DFT results

We ran optB88-vdW//rev-vdW-DF2 on C atom adsorbed on Ru(101̄5) at an O precoverage of 14.8 nm⁻² (surface cell area 1.35 nm²) (remark: the same calculation in rev-vdW-DF2 missed its lab check on clean surfaces; the surface itself rearranges; the layer rearranges into a higher form than its reference, and a lower one may exist; the search may have missed a lower arrangement of the layer) and found that its ΔE_f [CH₄(g)/H₂(g) reference] is 2.22 eV and its ΔΔE_ads vs. clean surface (positive = weaker binding) is 1.07 eV.

When AlCl₃ on a clean Ge(111) slab with a (2×2) adatom–rest-atom structure (not dissociated, surface concentration 0.60E14 cm-2) is calculated with r2SCAN+rVV10, the shortest interfacial Al-Ge bond, adsorbate Al to substrate Ge is 2.50 Å and the largest Al-Cl bond length change upon adsorption is 0.071 Å.

We ran HSE06 (relaxed in HSE06) + transition-state theory with r2SCAN prefactors on H_i in a-In-Ga-Zn-O (In:Ga:Zn = 3:1:1) (168-atom model no. 8) (remark: a learned potential made the glass; the activation energy is too high, to judge by measurements) and found that its log10 D (cm²/s) at 100 °C, q = +1 is -20.2, its log10 D (cm²/s) at 200 °C, q = +1 is -16.1, its log10 D (cm²/s) at 300 °C, q = +1 is -13.3 and its log10 D (cm²/s) at 400 °C, q = +1 is -11.4.

When a substitutional lanthanum impurity at the hafnium site (La_Hf) in monoclinic hafnium oxide (#14) (charge +2, spin 3/2, about C1 symmetry, nucleus: O with 2 Hf at 2.05 to 2.22 Å, 1 O at 2.31 Å and 1 La at 2.35 Å, 5.96 Å from the atom with the most spin, mean of 2 alike) is calculated with PBEsol on HSE06 geometries (remark: a lower, rearranged state exists), the a_iso(¹⁷O) is -12.2 MHz, the anisotropic ¹⁷O hyperfine coupling constant b (A∥ = a + 2b) is -21.7 MHz, the ¹⁷O nuclear quadrupole coupling e²Qq/h is -6.52 MHz and the integrated spin magnetization in the atom's Voronoi volume is 0.416 electrons.

We ran HSE06 hybrid DFT on polar orthorhombic (Pca21) ZrO2 with Er on 6.25% of the cation sites and compensating vacancies on 1.56% of the O sites (stress-free, one quasi-random Zr30Er2O63 cell) (remark: not checked against measurements) and found that its arithmetic mean of the Voigt and Reuss bulk moduli is 203 GPa and its G_VRH is 99 GPa.

When the elementary step MoCl₄* + H* ⟶ MoCl₃* + HCl* on H-precovered Mo(110) at 10.7 H per nm² (surface cell area 1.12 nm²) is calculated with harmonic transition-state theory on rev-vdW-DF2 (remark: this method missed its lab check on clean surfaces' barriers; it may split as it lands; the barrier may be too high, as the path starts above the reactants' lowest state; only an estimate, as no saddle converged; may be too fast, as any rise to the separated fragments isn't counted), the log10 of the forward rate constant in s⁻¹ at 200 °C, per site at unit coverages is -13.7, the log10 of the forward rate constant in s⁻¹ at 300 °C, per site at unit coverages is -8.9 and the log10 of the forward rate constant in s⁻¹ at 400 °C, per site at unit coverages is -5.5.

When the band of the O-H stretch of weakly hydrogen-bonded OH bonded to Si (one mode per cell) at the reacting site after the step O-H* + HfCp(NMe2)3 → O-Hf(C5H5)(NMe2)2* + HNMe2 on α-cristobalite SiO2(101) with 4.9 single silanols per nm² (1.6 nm² cell) is calculated with GGA-PBEsol (remark: not checked against measurements; the product may have lower forms), the absolute IR intensity A per cell (E-field perpendicular to the surface) is 0.1 km/mol.

When the transition state of the gas-phase reaction Si(CH3)3(NHSi(CH3)3) + cyclo[OSiH2OSiH2OSiH2OSiH2] → Si(CH3)3(NHSiH2OSiH2OSiH2OSiH2OSi(CH3)3) (singlet path; second reactant: a molecular model of a siloxane ring of four Si; surface modeled: silica) is calculated with ωB97X-D3(BJ), the forming Si–N bond length is 1.80 Å and the forming-bond Si-N Mayer BO is 0.88.

We ran r2SCAN meta-GGA on a nitrogen–selenium defect pair (Nᵢ–Se_Si) in diamond cubic silicon (charge +1, Cs symmetry, local vibrational mode: the highest of 3) and found that its fraction of the mode's kinetic energy localized on the defect's N atom is 0.81, its fractional contribution to the mode kinetic energy from a Si neighbour 1.71 Å away from the N of the defect is 0.08, its fractional contribution to the mode kinetic energy from a Si neighbour 1.73 Å away from the N of the defect is 0.07, its fractional contribution to the mode kinetic energy from a Si neighbour 1.76 Å away from the N of the defect is 0.04 and its tilt of the defect N atom's oscillation direction away from ⟨111⟩ is 9 degrees.

We ran transition-state theory on HSE06-D3(BJ)//r2SCAN+rVV10 on the reaction NH2* + triazole → C2H2N3* + NH3 (triazole = 1,2,4-triazole) on NH₂/NH-terminated amorphous Si₃N₄ (4.3 NH₂/nm², 4.3 NH/nm²) (1.16 nm² supercell, gas pressure 10 Pa) (remark: not checked against measurements; its edge-sharing tetrahedra may be unusually reactive; one patch of a glass that a learned potential made; the slab has a lower form) and found that its E_a,des of the gaseous product at 250 °C (Arrhenius) is 0.34 eV and its log10(k_des/s⁻¹) of the gaseous product at 250 °C is 11.5.

When diffusion of the Cu self-interstitial along the (211) twin boundary in θ-CuAl2 is calculated with GGA-PBEsol (remark: not checked against measurements), the barrier height for diffusive migration along [011̄] is 1.19 eV, the E_a for in-plane migration perpendicular to [011̄] is 1.19 eV, the migration barrier along the easiest direction, referenced to bulk is 0.51 eV and the migration barrier in the easiest direction minus the bulk's, plus the segregation energy is -0.27 eV.

When the aqueous In(OH)₂(H₂O)-AsH₂ + HBr reaction (In–As cleavage, InAs cluster model) (reactants plus 3 explicit H2O, preformed etchant complex conc. 1 M, incoming group attaches to the metal first) is calculated with ωB97M-V/SMD//B3LYP-D4 (remark: this method missed its lab check; the change with temperature is unreliable; the metal has fewer neighbors than in many solids, so may react far more easily than its film; the metal may hold too few waters; ωB97M-V's barriers on metals are below measured ones), the overall free-energy barrier ΔG‡ (80 °C, largest climb from the reactants or any earlier minimum) is 104.0 kJ/mol and the log10 of the reaction rate per bond in 1/s from the Eyring equation at 80 °C with the preassociated etchant complex at 1 M is -2.5.

When the surface reaction Al(CH₃)₂I_ads → Al(CH₃)₂_ads + I_ads on single-crystal Cu(111) is calculated with harmonic transition-state theory on r2SCAN+rVV10//rev-vdW-DF2 (remark: the same calculation in rev-vdW-DF2 missed its lab check on barriers; no saddle was found on the path), the log10 of the forward rate constant in s⁻¹ at 200 °C is 13.0, the log10 of the forward rate constant in s⁻¹ at 300 °C is 13.1, the log10 of the forward rate constant in s⁻¹ at 400 °C is 13.1, the log10(k_rev/s⁻¹) at 300 °C, per site at unit coverages is 12.8 and the reactive sticking coefficient at 300 °C (log10) is 0.0.

When an interstitial hydrogen atom (Hᵢ) in wurtzite aluminum nitride (#186) (total magnetic moment 0 μB for q = +1 and 1 μB for q = 0, metastable configuration at q = +1) is calculated with HISS (remark: one charge is never the lowest (negative U); one vibration describes it poorly; other motions may carry the capture; from an extrapolated curve; such barriers missed their lab check, and real ones can be far lower), the hole capture barrier from Marcus theory (initial charge state 0) is 0.11 eV.

When wurtzite-type GaN with lutetium substituted on 8.33% of the cation sites ((0001) film, biaxial strain ε = -3%, one quasi-random cation arrangement in a Ga₄₄Lu₄N₄₈ cell) is calculated with r2SCAN meta-GGA (remark: not checked against measurements), the electromechanical coupling coefficient k_t² is 0.5 %.

We ran PBE0-D3(BJ)//ωB97X-D3(BJ) on the gas-phase reaction HfI4 + Si(OH)(OSiH3)3 → Hf(OH)I3 + SiI(OSiH3)3 (second reactant: a molecular model of a lone silanol; surface modeled: silica) (remark: not checked against measurements; the saddle lies below the separated products; another of the model's groups binds in the highest saddle, which may lie too low) and found that its H(TS) − H(separated reactants) at 298 K on the singlet (S = 0) surface is 17.2 kJ/mol.

When the reaction H2 → H* + H* on amorphous MoO3 with 4.1 OH per nm² (a model of molybdenum's native oxide) (1.46 nm² cell, gas at 10 Pa) is calculated with transition-state theory on optB88-vdW//r2SCAN+rVV10 (remark: r2SCAN+rVV10 missed its lab check on barriers; one patch of a glass that a learned potential made; with estimated vibrations), the decadic logarithm of the rate coefficient in s⁻¹ for reaction out of the adsorbed state at 250 °C is -5.1.

We ran HSE06 hybrid DFT on a substitutional tungsten impurity at the gallium site (W_Ga) in beta-gallium oxide (Ga site type: 6 × O at mean 2.00 Å, spin polarization 1 μB at q = +2 and 2 μB at q = +1) (remark: the carrier changes its orbital on the way; from an extrapolated curve; such barriers missed their lab check, and real ones can be far lower) and found that its ΔE_b for electron capture, q = +2 (classical, from potential energy curves along the configuration coordinate) is 0.01 eV.

We ran scalar-relativistic ωB97M-V on an isolated neutral Ti–Mo atom pair (lowest electronic state found, relative to the separated-atom limit) (remark: not checked against measurements) and found that its pair potential V(r) at r = 2 Å is -1.163 eV.

We ran RPBE on C1 (CaF2-type) NiSi₂ with S substituted on Si sites at the Σ11 (113)[11̄0] symmetric tilt grain boundary (one impurity atom per 0.72 nm²) (remark: not checked against measurements) and found that its Rice-Wang change in work of separation per solute atom, solute at its most stable site on either fracture surface (negative if embrittling) is -0.67 eV.

We ran HSE06 on r2SCAN geometries on an O atom (bonded to 3 In; 3.05 Å from the defect) at interstitial H (charge -1; as a hydroxyl; nearest metals In at 2.7 Å, In at 2.8 Å, In at 2.9 Å, In at 3.0 Å and In at 3.1 Å) in amorphous-phase In₂O₃ (remark: such values missed their lab check; a learned potential made the glass; it may ionize in a larger cell; metals trap two of the electrons, and in HSE06 such forms are almost never as stable as charge +1) and found that its C_Q (e²qQ/h) of ¹⁷O is 5.87 MHz.

We ran r2SCAN meta-GGA on Si substituting for Ni at the coincidence interface of NiAl(110) with Si-terminated 3C-SiC(111) (one solute atom per 1.16 nm², matched at 10:14 surface cells, rotated by 10.9°, SiC strained by 1.4% and -0.6%) (remark: this method missed its lab check; an idealized interface, with no sites tried inside the SiC) and found that its Rice-Wang embrittlement energy per solute atom, signed negative for embrittlers and positive for cohesion enhancers, solute ending up on the NiAl fracture surface is -0.41 eV and its shift in the work of separation per unit interface area due to segregation, for cleavage leaving the solute on NiAl is -0.06 J/m².

We ran LAK on r2SCAN geometries on an O atom (bonded to 1 Ga and 2 Zn at 1.81 to 1.96 Å) in amorphous GaZnO_x (Ga/Zn = 1/5) (pristine, quenched model 2) (remark: such values missed their lab check; a learned potential made the glass) and found that its C_Q (e²qQ/h) of ¹⁷O is 4.60 MHz.

We ran PBE0-D3(BJ) on r2SCAN+rVV10 geometries on the reaction Hf-O + HF → Hf-F + H-O of one molecule with one Hf-O bond in vitreous Hf₂Si₂O₅N₂ (single bond of length 2.04 Å chosen for a low saddle-point energy, nearest neighbours 2 N and 3 O for the attacked Hf and 3 Hf for the leaving O, angles to the bond at the latter 100° and 143°) (remark: barely checked against measurements; a learned potential made the glass; probably about 0.2 eV too low, to judge by coupled cluster on molecules; the search is unsure in glasses with a metal; the attacked bond doesn't fully break) and found that its transition state energy E_TS (referenced to the free gas and pristine glass) is -0.63 eV and its activation energy E_a from the lowest-energy pre-reaction state at the bond is 0.12 eV.

We ran rev-vdW-DF2//r2SCAN+rVV10 on the reaction Si2H6 → SiH3* + SiH3* on bare Si₀.₅Ge₀.₅(100) in the p(2×2) buckled-dimer reconstruction (1.22 nm² supercell) (remark: not checked against measurements; one random arrangement of the alloy) and found that its ΔE_rxn (separated reactants → adsorbed products) is -1.85 eV.

When the reaction HCHO* → HCO* + H* on Ir(111) precovered with 13.6 F per nm² (1.03 nm² cell) is calculated with optB88-vdW//rev-vdW-DF2 (remark: not checked against measurements), the reaction energy with each species adsorbed separately is -0.21 eV.

When the Al(CH₃)₂Cl + TaCl₅ → Al(CH₃)₂Cl₂ + TaCl₄ reaction with all species adsorbed on Al-terminated Al₃Ta(110) is calculated with rev-vdW-DF2 (remark: this method puts whole depositions too far uphill; the program warned about an electronic state), the reaction energy with each species adsorbed separately is -0.74 eV.

When gaseous Mo(NtBu)(NH2)2 (name: diamido(tert-butylimido)molybdenum) is calculated with B2GP-PLYP-D3(BJ)//ωB97X-D3(BJ) (remark: not checked against measurements; a ground state's spin is unsure), the VIE is 6.04 eV, the adiabatic ionization potential is 5.99 eV and the EA (adiabatic) is 0.67 eV.

We ran ωB97M-V//ωB97X-D3(BJ) on the abstraction reaction IrCl₃ + H → IrCl₂ + HCl in the gas phase (remark: this method missed its lab check on transition metals' reaction enthalpies; strong spin-orbit coupling is left out) and found that its enthalpy of reaction at 298 K is -208.4 kJ/mol, its reaction Gibbs free energy (T = 100 °C, p = 1 bar) is -214.3 kJ/mol, its reaction Gibbs free energy (T = 200 °C, p = 1 bar) is -215.4 kJ/mol, its reaction Gibbs free energy (T = 300 °C, p = 1 bar) is -216.3 kJ/mol and its reaction Gibbs free energy (T = 400 °C, p = 1 bar) is -217.0 kJ/mol.

We ran HSE06 on r2SCAN geometries on a Ga atom (bonded to 5 O; 3.34 Å from the defect) at interstitial H (charge -1; as H on metal; nearest metals In at 1.8 Å, In at 2.1 Å, Ga at 3.3 Å, Zn at 3.4 Å and In at 3.6 Å) in non-crystalline In–Ga–Zn oxide with [In]:[Ga]:[Zn] = 2:2:1 (remark: such values missed their lab check; a learned potential made the glass; usually not the lowest form at this charge) and found that its nuclear quadrupole coupling constant C_Q of ⁷¹Ga is -16.5 MHz.

When an O atom (bonded to 3 In and 1 Ga at 1.93 to 2.35 Å) in amorphous In-Ga-Zn oxide (In:Ga:Zn = 5:1:6) (defect-free, quenched sample 4) is calculated with r2SCAN with semicore states (remark: such values missed their lab check; a learned potential made the glass), the C_Q (e²qQ/h) of ¹⁷O is -2.19 MHz.

We ran LC-ωPBE-D3(BJ)/SMD//B3LYP-D4 with no outer waters on the aqueous equilibrium [Cu(H2O)4]⁺ + C7H5O2⁻ ⇌ [Cu(C7H5O2)(H2O)2] + 2 H2O (ligand, in any protonation state: benzoate) (remark: the same calculation in ωB97M-V/SMD missed its lab check; the method's mean absolute error on like measurements is 8.8 log units) and found that its base-10 logarithm of the binding constant K at 25 °C is 7.0.